Simulation summary

Compound & Symmetry & Case & Theory & Lowest optical phonon at the zone centre (negative if imaginary) [cm⁻¹] \\
\hline
Hf2SSe3 & P3m1, No. 156 & - & PBE+D3(BJ) & 23.77 \\
Hg2ZnTe3 & Imm2, No. 44 & +0.75% (010) biaxial strain & Stillinger-Weber (force field) & 47.18 \\
Al2PAs & P3m1, No. 156 & +3.6% (0001) biaxial strain & GGA-PBE & 89.17 \\
Zr2Ni2ZnGe & Amm2, No. 38 & - & MACE-MPA-0 (machine-learned potential) & 64.23 \\
Heusler Rh2CuSn & - & +2.4% (001) biaxial strain & MACE-MPA-0 (machine-learned potential) & 147.0 \\
GaVCGe & R3m & - & PET-OMAD-S (machine-learned potential) & 42.62 \\
Zn3S2Se & P3m1 & - & GGA-PBEsol & 52.77 \\
LaPb2TaO6 & R-3, No. 148 & - & SevenNet-l3i5+D3(BJ) (machine-learned potential) & 49.22 \\